Calculations on the reaction Mo(N(CH3)2)4(g) + 8 O2(g) → Mo(s) + 8 CO2(g) + 12 H2(g) + 2 N2(g) with r2SCAN+rVV10//rev-vdW-DF2 (remark: this method missed its lab check, putting depositions too far uphill) yield an E_elec(products) − E_elec(reactants) of -27.41 eV, a reaction free energy at 200 °C with each gas at 1 bar of -37.06 eV, a reaction free energy at 300 °C with each gas at 1 bar of -38.62 eV and a reaction free energy at 400 °C with each gas at 1 bar of -40.21 eV.